LaPt₆Ga₄ (P-6m2) by DFT-r2SCAN -> electronic density of states near the Fermi level (within about 0.4 eV) 0.394 states/eV per atom
MnFe₉Co₂ (P4/mmm), substitutional Mo impurity at the Fe site (site 4 of 4), 1 in 18 by r2SCAN-L (remark: doubtful) -> electronic density of states near the Fermi level (within about 0.4 eV) 0.686 states/eV per atom, spin polarization near the Fermi level 12.33 %, total magnetization of the cell 49.58 Bohr magnetons, maximum site-projected spin moment 2.628 Bohr magnetons
Zr4IrGa (P4/mcc), neutral Ga vacancy, 24-atom cell by optPBE-vdW -> electronic density of states near the Fermi level (within about 0.4 eV) 1.251 states/eV per atom
TaWMo₂ (P4/mmm), neutral Ta-on-W antisite, 32-atom cell by DFT-PBEsol -> electronic density of states near the Fermi level (within about 0.4 eV) 0.493 states/eV per atom